With DFT (r2SCAN), we obtain for interstitial hydrogen in amorphous gallium zinc oxide (Ga:Zn = 1:1) (q = -1, H–Zn = 1.65 and 1.72 Å, nearest O at 2.84 Å from H) (remark: a learned potential made the glass; this method's wavenumbers just missed their lab check) a top harmonic frequency among the H vibrations of 1508 cm-1 and a Bader charge of H of -0.43 e.